Computed values

| Formula | Case | Theory | Remark | Result |
|---|---|---|---|---|
| clean TiN(100) | surface Ti atom (bonded to 5 N, and to N of the adsorbate; level with the adsorbate-free surface's top heavy atom; one of 3 alike) beside reacted Sn(NMe2)4 (split into C6H18N3Sn (on Ti) and C2H6N (on Ti)), coverage 0.86 per nm² | r2SCAN on r2SCAN+rVV10 geometries | other products may be lower | atoms-in-molecules (AIM) charge on Ti in the ground state 1.92 e; QTAIM charge of Ti in the presence of the core hole, including the hole's charge 1.54 e; initial-state ΔBE(Ti 2p3/2) range across like atoms (max − min) 0.05 eV |
| Ga-Zn-O in the amorphous phase (Ga:Zn at. ratio 1:5) | Zn atom (with a share of the trapped electrons; neighbours O at 1.96 and 2.01 Å; nearest metal Zn at 2.53 Å; 1.6 Å from the defect) at an O vacancy (charge 0; the missing O was bonded to 4 Zn; nearest metals Zn at 1.5 Å, Zn at 1.6 Å, Zn at 2.3 Å, Zn at 2.4 Å and Zn at 3.6 Å) | LAK on r2SCAN geometries | such values missed their lab check; a learned potential made the glass | zinc-67 quadrupolar coupling C_Q 40.6 MHz; EFG tensor asymmetry 0.68 |